DFT results

An N atom (in C2H6N; bonded to 2 C, and to Si of the surface) of reacted ZrCp(NMe2)3 (split into C9H17FN2Zr (with F from the slab, on F) and C2H6N (on Si)) on Si(100)-(2×1), with one F on each dimer atom (coverage 0.85 per nm²) was studied in HSE06 ΔSCF on r²SCAN+rVV10 geometries (remark: its lab check passed, but had no case like this; other products may be lower), where its BE(N 1s) relative to E_vac of the surface prior to adsorption (single-line experimental calibration) equals 404.06 eV.
A top Li atom (originally bonded to 5 F) carrying 1 PEt3 on LiF surface with (100) orientation (lateral cell area of 1.18 nm²) was studied in r²SCAN+rVV10, where its atomic charge of Li from Bader analysis equals 0.91 e, its overall QTAIM (Bader) charge of the ligands equals 0.02 e, its outward displacement of the Li atom equals 0.16 Å, its length of the shortest bond between Li and a surface atom equals 2.01 Å and its number of surface atoms still bonded to the Li atom equals 5.
Within DFT (r2SCAN), an O atom (bonded to 1 In, 1 Ga and 2 Zn; 3.13 Å from the defect) at an O vacancy holding one H (charge -1; as H on metal; the missing O was bonded to 3 In; nearest metals In at 1.7 Å, In at 1.8 Å, In at 2.2 Å, Zn at 3.1 Å and In at 3.2 Å) in InGaZnO₄ in the amorphous state (remark: not checked against measurements; a learned potential made the glass; it may ionize in a larger cell; metals trap two of the electrons, and in HSE06 such forms are almost never as stable as charge +1; without the cell's charged background, about 0.2 eV higher per unit of positive charge; with the core hole its sign may differ) is found to have an initial-state O 1s core-level shift (CLS) from the mean O binding energy in the defect-free film of 0.10 eV and an initial-state contribution to the O 1s binding energy shift, referenced to the same atom with no defect present of -0.28 eV.
An ordered monolayer of the thiol C11H25NS (R-SH → RS* + H*, R = 11-aminoundecyl, H* on a surface anion) on clean rutile TiO₂ (110) surface (coverage 3.49 molecules nm⁻², 2 per surface cell) was studied in BEEF-vdW on rev-vdW-DF2 geometries (remark: this kind of calculation missed its lab check; sensitive to the slab's thickness; such changes were mostly too negative; protons moved, so the layer isn't quite the equation's product), where its Φ_coated − Φ_uncoated (step in E_vac at zero band bending) equals -1.27 eV.
An O atom (bonded to 2 Ga and 1 Zn at 1.85 to 2.00 Å) in amorphous In-Ga-Zn-O (In:Ga:Zn = 1:3:2) (defect-free quenched configuration #8) was studied in DFT (r2SCAN) (remark: such values missed their lab check; a learned potential made the glass), where its oxygen-17 quadrupolar coupling C_Q equals 4.99 MHz and its asymmetry parameter of the nuclear quadrupole interaction equals 0.28.
Within optB88-vdW//rev-vdW-DF2, SiH₃SiH₂SiH₂ adsorbed on the CO-precovered (3.4 nm⁻²), Co/Si-terminated CoSi(100) surface (simulation cell of 1.17 nm² in the surface plane) (remark: the same calculation in rev-vdW-DF2 missed its lab check on clean surfaces; an adsorbate has partly split; an adsorbed state may be short-lived) is found to have a change in adsorption energy relative to the clean surface (positive = weaker binding) of 0.53 eV.
Within DFT (r2SCAN), a free-standing 1.01 nm diameter [110] nanowire of AlSc [Pm3̄m] (20 atoms per unit cell, composition Al₁₀Sc₁₀) (remark: this method missed its lab check on elements' work functions; magnetic here, unlike the bulk, perhaps spuriously; counted from a Fermi level inside its gap) is found to have a work function of 3.53 eV.
the reaction Zr(N(CH3)2)4(g) + 3 Al(CH3)3(g) → ZrAl3(s) + 4 CH3NCH2(g) + 5/2 C2H6(g) + 4 CH4(g) was studied in optB88-vdW//rev-vdW-DF2 (remark: this method missed its lab check, putting depositions too far uphill), where its ZPE-uncorrected reaction energy (electronic energies only) equals 1.01 eV, its ΔG at 200 °C with each gas at 1 bar equals -2.30 eV, its ΔG at 300 °C with each gas at 1 bar equals -2.96 eV and its ΔG at 400 °C with each gas at 1 bar equals -3.60 eV.